Relaxed structures from a DFT study of Mn substituting for Si at the coincidence interface of Si-terminated NiSi2(111) with Ti-terminated TiN(111)

They can include metastable forms and reference structures, such as a clean host or a free molecule. Learned potentials proposed many of the starting structures, and made any amorphous part.

A periodic cell (MnN36Ni35Si69Ti48, net moment 3.4 μB), relaxed in r2SCAN with the first 45 atoms held:
189
Lattice="9.52 3.2978 0 -7.616 6.5957 0 0 0 25.4853" pbc="T T T"
N 3.16 1.16 19.832
N 0.298 1.735 19.925
N 5.089 3.35 19.925
N -3.524 4.99 19.925
N -2.553 2.259 19.969
N 7.909 2.808 19.999
N 2.236 3.923 19.963
N -0.642 4.45 19.999
N -6.387 5.575 19.963
N 4.115 6.116 19.999
N 1.256 6.656 20.042
N -1.602 7.174 19.963
Ti 4.713 1.685 20.968
Ti 1.928 2.243 20.968
Ti -4.779 6.147 20.968
Ti -0.06 0.109 21.111
Ti 3.859 4.474 21.111
Ti -1.936 5.493 21.111
Ti -0.968 2.774 21.222
Ti -3.791 3.374 21.222
Ti 6.621 3.927 21.222
Ti 0.981 4.978 21.207
Ti 2.846 7.258 21.207
Ti -0.061 7.733 21.207
Si 1.123 2.339 23.24
Si 5.199 2.334 23.24
Si -4.46 5.403 23.24
Si 2.999 5.609 23.225
Si -0.523 5.67 23.225
Si 1.291 8.69 23.225
Si -2.553 2.259 23.274
Ni 3.16 1.16 23.7
Ni -0.689 1.115 23.899
Ni -2.493 4.446 23.899
Ni 5.044 4.515 23.899
Ni 1.221 4.475 24.158
Ni 3.162 7.718 24.158
Ni -0.617 7.777 24.158
Si -0.659 3.339 24.746
Si 3.171 3.349 24.654
Si 6.956 3.378 24.746
Si -6.358 6.672 24.654
Si -2.567 6.651 24.654
Si 5.086 6.657 24.746
Si 1.256 6.656 24.872
Si 3.199 1.173 0.656
Si -0.614 1.165 0.764
Si -2.509 4.473 0.76
Si 5.102 4.483 0.761
Si 1.3 4.484 0.911
Si -0.6 7.77 0.914
Si 3.197 7.768 0.909
Ni -0.627 3.353 1.597
Ni 3.246 3.353 1.554
Ni 7.005 3.41 1.615
Ni -6.306 6.712 1.563
Ni -2.545 6.653 1.566
Ni 5.141 6.666 1.615
Ni 1.305 6.678 1.721
Si 1.322 2.296 2.345
Si -2.495 2.283 2.425
Si 5.123 2.255 2.37
Si -4.42 5.579 2.382
Si -0.618 5.564 2.381
Si 3.233 5.561 2.387
Si 1.315 8.903 2.388
Si -0.564 3.386 3.929
Si 3.284 3.376 3.905
Si -6.268 6.718 3.915
Si -2.488 6.667 3.92
Si 7.055 3.409 3.954
Si 1.35 6.696 4.003
Si 5.168 6.686 3.958
Ni 1.371 2.333 4.659
Ni 5.179 2.255 4.714
Ni -4.395 5.588 4.734
Ni -0.564 5.584 4.71
Ni 3.267 5.574 4.723
Ni 1.356 8.921 4.721
Ni -2.442 2.309 4.772
Si -0.505 1.222 5.504
Si 3.255 1.203 5.506
Si -2.458 4.521 5.519
Si 1.352 4.508 5.522
Si 5.176 4.463 5.473
Si -0.525 7.779 5.527
Si 3.24 7.784 5.524
Si 1.412 2.333 7.004
Si -2.369 2.316 7.099
Si 5.209 2.262 7.08
Si -4.351 5.626 7.096
Si -0.508 5.611 7.073
Si 3.292 5.568 7.067
Si 1.408 8.926 7.087
Ni -0.434 1.229 7.785
Ni 3.275 1.214 7.798
Ni 5.216 4.463 7.753
Ni -2.4 4.568 7.825
Ni 1.395 4.524 7.857
Ni -0.479 7.783 7.861
Ni 3.266 7.761 7.854
Si 5.231 6.684 8.471
Si 7.191 3.452 8.576
Si -0.513 3.393 8.664
Si 3.352 3.384 8.661
Si 1.4 6.684 8.71
Si -2.475 6.79 8.744
Si -6.194 6.614 8.759
Mn 1.478 2.132 9.858
Si 5.272 4.508 10.064
Si -2.324 4.599 10.136
Si 3.34 7.822 10.232
Si -0.464 7.872 10.19
Si 1.455 4.583 10.291
Ni 5.297 6.697 10.681
Ni 7.234 3.509 10.819
Ni -0.483 3.535 10.981
Ni 3.372 3.541 10.993
Ni 1.446 6.731 11.072
Ni -2.331 6.838 11.11
Ni -6.109 6.5 11.414
Si 3.279 1.296 11.669
Si -0.262 1.386 11.655
Si -2.492 2.363 11.69
Si 5.397 2.627 11.697
Si -4.049 5.349 11.721
Si -0.489 5.682 11.679
Si 3.472 5.71 11.68
Si 1.329 8.868 11.709
Ti 1.842 2.23 13.688
Ti -3.877 3.359 13.689
Ti 6.67 3.866 13.727
Ti 0.924 5.023 13.716
Ti 2.77 7.228 13.733
Ti -0.029 7.716 13.717
Ti -0.981 2.81 13.782
Ti 3.778 4.409 13.806
Ti -1.953 5.565 13.786
Ti -0.018 0.059 13.888
Ti 4.727 1.67 13.857
Ti -4.812 6.148 13.88
N 3.445 2.783 14.945
N 0.613 3.369 14.915
N -2.28 3.9 14.916
N -5.133 4.451 14.93
N 5.375 4.991 14.896
N 2.515 5.563 14.926
N 1.548 0.645 15
N -1.305 1.167 14.97
N 6.34 2.241 14.962
N -0.334 6.084 14.962
N -3.207 6.628 14.996
N 1.529 8.282 14.991
Ti 3.143 1.172 16.183
Ti 0.29 1.724 16.185
Ti -2.58 2.256 16.159
Ti 7.893 2.799 16.192
Ti 5.06 3.364 16.172
Ti 2.187 3.91 16.151
Ti -0.663 4.445 16.16
Ti -3.52 4.982 16.176
Ti -6.378 5.54 16.2
Ti 4.099 6.109 16.152
Ti 1.249 6.641 16.189
Ti -1.608 7.19 16.185
N 4.755 1.71 17.436
N 1.872 2.276 17.438
N 3.788 4.474 17.437
N -1.911 5.533 17.449
N -4.787 6.09 17.442
N -0.044 0.056 17.457
N -0.986 2.808 17.456
N -3.834 3.348 17.454
N 6.639 3.912 17.456
N 0.934 5.006 17.453
N 2.825 7.199 17.46
N -0.017 7.739 17.465
Ti 1.553 0.605 18.682
Ti -1.291 1.158 18.744
Ti 6.355 2.259 18.733
Ti 3.475 2.823 18.675
Ti 0.604 3.384 18.729
Ti -2.236 3.907 18.74
Ti -5.11 4.429 18.732
Ti 5.374 5.009 18.737
Ti -3.18 6.643 18.68
Ti 2.518 5.563 18.759
Ti -0.325 6.104 18.764
Ti 1.564 8.294 18.769

A periodic cell (MnN36Ni35Si69Ti48, net moment 4.2 μB), relaxed in r2SCAN with the first 45 atoms held:
189
Lattice="9.52 3.2978 0 -7.616 6.5957 0 0 0 25.4853" pbc="T T T"
N 3.16 1.16 19.832
N 0.298 1.735 19.925
N 5.089 3.35 19.925
N -3.524 4.99 19.925
N -2.553 2.259 19.969
N 7.909 2.808 19.999
N 2.236 3.923 19.963
N -0.642 4.45 19.999
N -6.387 5.575 19.963
N 4.115 6.116 19.999
N 1.256 6.656 20.042
N -1.602 7.174 19.963
Ti 4.713 1.685 20.968
Ti 1.928 2.243 20.968
Ti -4.779 6.147 20.968
Ti -0.06 0.109 21.111
Ti 3.859 4.474 21.111
Ti -1.936 5.493 21.111
Ti -0.968 2.774 21.222
Ti -3.791 3.374 21.222
Ti 6.621 3.927 21.222
Ti 0.981 4.978 21.207
Ti 2.846 7.258 21.207
Ti -0.061 7.733 21.207
Si 1.123 2.339 23.24
Si 5.199 2.334 23.24
Si -4.46 5.403 23.24
Si 2.999 5.609 23.225
Si -0.523 5.67 23.225
Si 1.291 8.69 23.225
Si -2.553 2.259 23.274
Ni 3.16 1.16 23.7
Ni -0.689 1.115 23.899
Ni -2.493 4.446 23.899
Ni 5.044 4.515 23.899
Ni 1.221 4.475 24.158
Ni 3.162 7.718 24.158
Ni -0.617 7.777 24.158
Si -0.659 3.339 24.746
Si 3.171 3.349 24.654
Si 6.956 3.378 24.746
Si -6.358 6.672 24.654
Si -2.567 6.651 24.654
Si 5.086 6.657 24.746
Si 1.256 6.656 24.872
Si 3.154 1.163 0.65
Si -0.656 1.153 0.759
Si -2.546 4.463 0.755
Si 5.059 4.468 0.757
Si 1.251 4.466 0.909
Si 3.152 7.75 0.907
Si -0.648 7.757 0.909
Ni -0.679 3.335 1.602
Ni 3.193 3.337 1.552
Ni 6.956 3.395 1.609
Ni -2.6 6.646 1.553
Ni -6.359 6.693 1.55
Ni 5.101 6.652 1.599
Ni 1.251 6.658 1.711
Si 1.266 2.271 2.344
Si 5.066 2.246 2.364
Si -2.555 2.261 2.429
Si 3.183 5.547 2.363
Si -4.479 5.562 2.361
Si -0.682 5.551 2.364
Si 1.256 8.882 2.377
Si -0.665 3.349 3.935
Si 3.182 3.35 3.901
Si 6.958 3.376 3.946
Si -2.592 6.65 3.902
Si -6.368 6.68 3.898
Si 5.081 6.659 3.933
Si 1.246 6.659 3.987
Ni 5.075 2.238 4.702
Ni 1.267 2.283 4.662
Ni -4.499 5.557 4.699
Ni -0.686 5.558 4.681
Ni 3.178 5.557 4.677
Ni 1.249 8.873 4.705
Ni -2.555 2.262 4.784
Si -0.614 1.17 5.489
Si 3.149 1.164 5.492
Si 5.045 4.436 5.495
Si -2.582 4.486 5.495
Si 1.251 4.476 5.457
Si -0.647 7.748 5.507
Si 3.138 7.75 5.512
Si 1.281 2.277 7.024
Si -0.674 5.577 7.037
Si 3.146 5.556 7.033
Si 5.041 2.24 7.064
Si -2.552 2.271 7.099
Si -4.494 5.586 7.061
Si 1.264 8.856 7.059
Ni 1.254 4.494 7.725
Ni -0.591 1.155 7.787
Ni 3.151 1.172 7.781
Ni 5.008 4.436 7.794
Ni -2.575 4.513 7.797
Ni -0.64 7.742 7.83
Ni 3.12 7.76 7.839
Si -0.624 3.387 8.543
Si 6.962 3.377 8.478
Si 5.044 6.658 8.52
Si 1.243 6.631 8.72
Si -2.619 6.725 8.733
Si 3.084 3.285 8.782
Si -6.271 6.688 8.753
Si -0.611 1.124 10.1
Si 4.967 4.408 10.124
Si -2.602 4.489 10.108
Mn 1.251 4.454 10.203
Si -0.659 7.753 10.18
Si 3.113 7.764 10.195
Ni 6.982 3.426 10.695
Ni -0.824 3.3 10.778
Ni 5.02 6.582 10.758
Ni -6.368 6.571 11.125
Ni -2.49 6.679 11.099
Ni 1.219 6.766 11.136
Ni 3.144 3.334 11.274
Si 0.933 2.269 11.66
Si 5.267 2.483 11.672
Si -4.312 5.267 11.697
Si -0.63 5.454 11.652
Si 6.898 5.538 11.667
Si 3.129 5.599 11.661
Si 1.123 8.947 11.699
Si 3.155 1.108 11.789
Ti -0.94 2.844 13.702
Ti -3.875 3.365 13.724
Ti 6.672 3.846 13.701
Ti 0.979 5.039 13.669
Ti 2.805 7.215 13.72
Ti -0.002 7.708 13.734
Ti 0.015 0.079 13.837
Ti 3.8 4.432 13.82
Ti -1.94 5.569 13.812
Ti 4.718 1.674 13.884
Ti 1.937 2.26 13.886
Ti -4.802 6.141 13.907
N -1.284 1.177 14.9
N 0.623 3.386 14.937
N -2.251 3.898 14.897
N 5.402 4.994 14.903
N -0.321 6.084 14.948
N 1.557 0.638 15.03
N 6.355 2.238 14.958
N 3.504 2.819 15.021
N -5.117 4.443 14.963
N 2.535 5.571 14.951
N -3.198 6.629 15.021
N 1.554 8.303 14.955
Ti -2.55 2.257 16.133
Ti 3.16 1.163 16.221
Ti 0.281 1.722 16.187
Ti 7.912 2.81 16.168
Ti 5.085 3.372 16.184
Ti 2.203 3.925 16.189
Ti -0.644 4.45 16.153
Ti -3.499 4.982 16.188
Ti -6.373 5.547 16.201
Ti 4.121 6.112 16.168
Ti 1.255 6.654 16.181
Ti -1.589 7.196 16.195
N 1.875 2.278 17.449
N -0.039 0.058 17.456
N 4.771 1.714 17.451
N -0.978 2.813 17.454
N -3.818 3.345 17.456
N 6.659 3.917 17.456
N 3.802 4.48 17.453
N 0.94 5.016 17.459
N -1.9 5.536 17.453
N -4.78 6.084 17.451
N 2.832 7.2 17.462
N -0.005 7.747 17.461
Ti 1.555 0.607 18.686
Ti -1.286 1.158 18.74
Ti 6.364 2.259 18.733
Ti 3.483 2.826 18.686
Ti 0.606 3.385 18.732
Ti -2.231 3.905 18.738
Ti -5.106 4.431 18.734
Ti 5.381 5.011 18.741
Ti -3.174 6.642 18.686
Ti 2.52 5.566 18.764
Ti -0.32 6.105 18.764
Ti 1.567 8.295 18.767

A periodic cell (MnN36Ni35Si69Ti48, net moment 4.4 μB), relaxed in r2SCAN with the first 45 atoms held:
189
Lattice="9.52 3.2978 0 -7.616 6.5957 0 0 0 25.4853" pbc="T T T"
N 3.16 1.16 19.832
N 0.298 1.735 19.925
N 5.089 3.35 19.925
N -3.524 4.99 19.925
N -2.553 2.259 19.969
N 7.909 2.808 19.999
N 2.236 3.923 19.963
N -0.642 4.45 19.999
N -6.387 5.575 19.963
N 4.115 6.116 19.999
N 1.256 6.656 20.042
N -1.602 7.174 19.963
Ti 4.713 1.685 20.968
Ti 1.928 2.243 20.968
Ti -4.779 6.147 20.968
Ti -0.06 0.109 21.111
Ti 3.859 4.474 21.111
Ti -1.936 5.493 21.111
Ti -0.968 2.774 21.222
Ti -3.791 3.374 21.222
Ti 6.621 3.927 21.222
Ti 0.981 4.978 21.207
Ti 2.846 7.258 21.207
Ti -0.061 7.733 21.207
Si 1.123 2.339 23.24
Si 5.199 2.334 23.24
Si -4.46 5.403 23.24
Si 2.999 5.609 23.225
Si -0.523 5.67 23.225
Si 1.291 8.69 23.225
Si -2.553 2.259 23.274
Ni 3.16 1.16 23.7
Ni -0.689 1.115 23.899
Ni -2.493 4.446 23.899
Ni 5.044 4.515 23.899
Ni 1.221 4.475 24.158
Ni 3.162 7.718 24.158
Ni -0.617 7.777 24.158
Si -0.659 3.339 24.746
Si 3.171 3.349 24.654
Si 6.956 3.378 24.746
Si -6.358 6.672 24.654
Si -2.567 6.651 24.654
Si 5.086 6.657 24.746
Si 1.256 6.656 24.872
Si 3.16 1.16 0.652
Si -0.655 1.151 0.761
Si -2.542 4.456 0.76
Si 5.06 4.467 0.76
Si 1.255 4.462 0.91
Si -0.644 7.753 0.91
Si 3.155 7.753 0.91
Ni -0.67 3.329 1.61
Ni 3.196 3.333 1.558
Ni 6.954 3.392 1.611
Ni -2.591 6.637 1.559
Ni -6.357 6.7 1.56
Ni 5.1 6.652 1.609
Ni 1.256 6.656 1.709
Si 5.068 2.236 2.371
Si -2.551 2.259 2.43
Si 1.274 2.273 2.371
Si -0.67 5.544 2.375
Si 3.183 5.542 2.375
Si -4.476 5.564 2.372
Si 1.258 8.88 2.375
Si -0.653 3.341 3.946
Si 3.191 3.345 3.909
Si 6.958 3.37 3.947
Si -2.576 6.635 3.91
Si -6.363 6.688 3.91
Si 5.082 6.658 3.946
Si 1.257 6.655 3.985
Ni 5.079 2.22 4.715
Ni 1.283 2.29 4.715
Ni -0.66 5.545 4.698
Ni -4.495 5.563 4.715
Ni 3.176 5.551 4.699
Ni 1.254 8.87 4.699
Ni -2.552 2.259 4.786
Si -0.612 1.163 5.492
Si 3.161 1.159 5.537
Si 5.051 4.423 5.493
Si -2.572 4.486 5.492
Si 1.263 4.477 5.513
Si -0.633 7.739 5.512
Si 3.141 7.75 5.513
Si -0.647 5.563 7.045
Si 3.154 5.553 7.045
Si 1.263 8.85 7.045
Si 5.059 2.221 7.067
Si -2.552 2.258 7.093
Si 1.291 2.272 7.068
Si -4.484 5.579 7.068
Ni -0.589 1.137 7.794
Ni 5.016 4.416 7.795
Ni -2.561 4.519 7.795
Ni 1.272 4.488 7.849
Ni -0.628 7.726 7.847
Ni 3.127 7.752 7.849
Ni 3.161 1.159 7.87
Si -0.654 3.354 8.509
Si 6.968 3.364 8.509
Si 5.071 6.651 8.509
Si 1.257 6.655 8.727
Si 3.129 3.32 8.774
Si -6.311 6.647 8.773
Si -2.569 6.701 8.772
Si -0.626 1.113 10.124
Si -2.523 4.497 10.123
Si 5.014 4.461 10.125
Si 1.238 4.481 10.208
Si 3.149 7.726 10.209
Si -0.616 7.758 10.207
Mn 3.161 1.159 10.473
Ni -0.695 3.321 10.733
Ni 6.962 3.415 10.733
Ni 5.118 6.632 10.733
Ni 1.257 6.655 11.111
Ni 3.062 3.493 11.163
Ni -6.427 6.502 11.163
Ni -2.384 6.673 11.161
Si 0.989 2.197 11.675
Si -2.552 2.259 11.651
Si 5.145 2.518 11.674
Si -4.269 5.356 11.675
Si -0.606 5.406 11.701
Si 3.27 5.668 11.703
Si 1.106 8.892 11.701
Ti -0.939 2.855 13.687
Ti -3.876 3.36 13.687
Ti 6.675 3.862 13.687
Ti 0.985 5.044 13.72
Ti 2.786 7.23 13.722
Ti -0.008 7.697 13.72
Ti 0.011 0.083 13.819
Ti 3.799 4.425 13.821
Ti -1.95 5.569 13.818
Ti 4.734 1.668 13.885
Ti 1.932 2.272 13.885
Ti -4.807 6.138 13.884
N -1.286 1.181 14.894
N 6.339 2.237 14.937
N 0.636 3.376 14.937
N -2.253 3.897 14.893
N -5.116 4.463 14.936
N 5.399 4.998 14.894
N 1.552 0.637 15.013
N 3.509 2.813 15.013
N 2.541 5.577 14.958
N -0.324 6.083 14.957
N -3.201 6.626 15.012
N 1.547 8.31 14.957
Ti -2.553 2.26 16.123
Ti 3.159 1.16 16.207
Ti 0.28 1.719 16.182
Ti 7.906 2.811 16.158
Ti 5.082 3.373 16.182
Ti 2.213 3.923 16.194
Ti -0.646 4.446 16.158
Ti -3.502 4.984 16.181
Ti -6.376 5.555 16.194
Ti 4.119 6.117 16.159
Ti 1.255 6.657 16.187
Ti -1.591 7.194 16.193
N 4.769 1.714 17.447
N 1.875 2.277 17.447
N -4.782 6.085 17.447
N -0.042 0.056 17.451
N -0.979 2.811 17.451
N -3.818 3.347 17.451
N 6.658 3.918 17.452
N 3.804 4.484 17.452
N 0.94 5.017 17.46
N -1.901 5.535 17.451
N 2.833 7.204 17.46
N -0.007 7.749 17.46
Ti 1.555 0.607 18.684
Ti -1.287 1.159 18.736
Ti 6.364 2.26 18.733
Ti 3.482 2.826 18.684
Ti 0.605 3.385 18.733
Ti -2.233 3.905 18.736
Ti -5.106 4.431 18.733
Ti 5.381 5.011 18.736
Ti -3.175 6.643 18.684
Ti 2.521 5.567 18.764
Ti -0.321 6.106 18.764
Ti 1.566 8.296 18.764

A periodic cell (MnN36Ni35Si69Ti48, net moment 3 μB), relaxed in r2SCAN with the first 45 atoms held:
189
Lattice="9.52 3.2978 0 -7.616 6.5957 0 0 0 25.4853" pbc="T T T"
N 3.16 1.16 19.832
N 0.298 1.735 19.925
N 5.089 3.35 19.925
N -3.524 4.99 19.925
N -2.553 2.259 19.969
N 7.909 2.808 19.999
N 2.236 3.923 19.963
N -0.642 4.45 19.999
N -6.387 5.575 19.963
N 4.115 6.116 19.999
N 1.256 6.656 20.042
N -1.602 7.174 19.963
Ti 4.713 1.685 20.968
Ti 1.928 2.243 20.968
Ti -4.779 6.147 20.968
Ti -0.06 0.109 21.111
Ti 3.859 4.474 21.111
Ti -1.936 5.493 21.111
Ti -0.968 2.774 21.222
Ti -3.791 3.374 21.222
Ti 6.621 3.927 21.222
Ti 0.981 4.978 21.207
Ti 2.846 7.258 21.207
Ti -0.061 7.733 21.207
Si 1.123 2.339 23.24
Si 5.199 2.334 23.24
Si -4.46 5.403 23.24
Si 2.999 5.609 23.225
Si -0.523 5.67 23.225
Si 1.291 8.69 23.225
Si -2.553 2.259 23.274
Ni 3.16 1.16 23.7
Ni -0.689 1.115 23.899
Ni -2.493 4.446 23.899
Ni 5.044 4.515 23.899
Ni 1.221 4.475 24.158
Ni 3.162 7.718 24.158
Ni -0.617 7.777 24.158
Si -0.659 3.339 24.746
Si 3.171 3.349 24.654
Si 6.956 3.378 24.746
Si -6.358 6.672 24.654
Si -2.567 6.651 24.654
Si 5.086 6.657 24.746
Si 1.256 6.656 24.872
Si 3.14 1.166 0.651
Si -0.673 1.161 0.758
Si -2.567 4.464 0.757
Si 5.038 4.473 0.757
Si 1.229 4.472 0.909
Si -0.669 7.761 0.906
Si 3.126 7.763 0.909
Ni 3.17 3.341 1.55
Ni -0.701 3.342 1.604
Ni 6.934 3.403 1.6
Ni -2.618 6.644 1.556
Ni -6.38 6.708 1.562
Ni 5.066 6.659 1.597
Ni 1.223 6.666 1.71
Si 5.043 2.249 2.351
Si -2.588 2.273 2.413
Si 1.24 2.287 2.357
Si -4.504 5.568 2.362
Si -0.704 5.555 2.377
Si 3.149 5.551 2.363
Si 1.229 8.891 2.373
Si -0.713 3.366 3.937
Si 3.139 3.359 3.896
Si 6.916 3.392 3.932
Si -6.406 6.706 3.91
Si -2.628 6.653 3.905
Si 5.019 6.673 3.929
Si 1.198 6.676 3.986
Ni 5.037 2.245 4.678
Ni 1.221 2.317 4.691
Ni -4.543 5.569 4.701
Ni -0.723 5.565 4.705
Ni 3.112 5.561 4.681
Ni 1.207 8.894 4.697
Ni -2.622 2.286 4.756
Si -0.683 1.199 5.452
Si 3.108 1.18 5.478
Si 4.988 4.444 5.469
Si -2.634 4.501 5.506
Si 1.197 4.499 5.511
Si -0.69 7.765 5.504
Si 3.088 7.761 5.498
Si 4.986 2.244 7.037
Si 1.205 2.307 7.047
Si 3.066 5.57 7.031
Si 1.199 8.891 7.045
Si -2.654 2.303 7.068
Si -4.556 5.604 7.068
Si -0.743 5.599 7.061
Ni -0.704 1.203 7.731
Ni 3.083 1.194 7.76
Ni 4.924 4.444 7.76
Ni -2.646 4.535 7.817
Ni 1.18 4.522 7.844
Ni -0.7 7.767 7.831
Ni 3.052 7.766 7.816
Si -0.743 3.397 8.517
Si 6.882 3.405 8.469
Si 4.974 6.678 8.527
Si 3.028 3.286 8.747
Si -6.389 6.713 8.656
Si 1.181 6.697 8.703
Si -2.704 6.756 8.772
Si -0.739 1.212 10.045
Si 4.872 4.406 10.078
Si 1.162 4.495 10.198
Si -2.685 4.572 10.199
Si -0.724 7.803 10.184
Si 3.072 7.784 10.197
Ni -0.794 3.423 10.747
Ni 6.879 3.473 10.691
Ni 4.982 6.52 10.748
Ni -6.578 6.659 10.932
Ni 1.171 6.709 11.074
Ni -2.528 6.802 11.148
Ni 2.945 3.391 11.154
Si 0.819 2.239 11.713
Si -2.61 2.297 11.661
Si 5.107 2.586 11.683
Mn -4.543 5.332 11.671
Si -0.699 5.536 11.661
Si 3.1 5.61 11.662
Si 1.029 8.975 11.665
Si 3.022 1.127 11.794
Ti -0.937 2.842 13.716
Ti -3.863 3.349 13.746
Ti 6.679 3.845 13.675
Ti 0.983 5.038 13.695
Ti 2.842 7.213 13.71
Ti 0.021 7.697 13.728
Ti 0.041 0.082 13.795
Ti 3.8 4.426 13.803
Ti -1.944 5.561 13.827
Ti 4.729 1.659 13.889
Ti 1.934 2.295 13.902
Ti -4.771 6.137 13.916
N -1.272 1.168 14.887
N 6.365 2.236 14.935
N -2.246 3.892 14.912
N 5.408 4.987 14.897
N 1.57 8.301 14.936
N 1.57 0.641 15.016
N 3.518 2.814 15.02
N 0.621 3.392 14.958
N -5.103 4.445 14.983
N 2.541 5.57 14.954
N -0.317 6.084 14.959
N -3.18 6.629 15.036
Ti -2.545 2.251 16.136
Ti 7.921 2.809 16.15
Ti 3.166 1.163 16.224
Ti 0.289 1.719 16.185
Ti 5.095 3.373 16.179
Ti 2.214 3.921 16.195
Ti -0.639 4.447 16.166
Ti -3.492 4.98 16.199
Ti -6.375 5.547 16.193
Ti 4.122 6.101 16.17
Ti 1.264 6.656 16.18
Ti -1.578 7.201 16.198
N -0.035 0.056 17.451
N 4.776 1.714 17.452
N 1.877 2.277 17.45
N -0.975 2.809 17.455
N -3.814 3.34 17.458
N 6.666 3.912 17.453
N 3.808 4.477 17.455
N 0.945 5.018 17.461
N -1.895 5.538 17.459
N -4.778 6.084 17.453
N 2.836 7.201 17.461
N 0.003 7.75 17.459
Ti 1.557 0.606 18.685
Ti -1.283 1.156 18.736
Ti 6.367 2.259 18.732
Ti 3.485 2.826 18.685
Ti 0.607 3.383 18.733
Ti -2.229 3.903 18.742
Ti -5.104 4.43 18.734
Ti 5.383 5.01 18.741
Ti -3.171 6.643 18.69
Ti 2.522 5.566 18.765
Ti -0.319 6.106 18.765
Ti 1.568 8.296 18.765
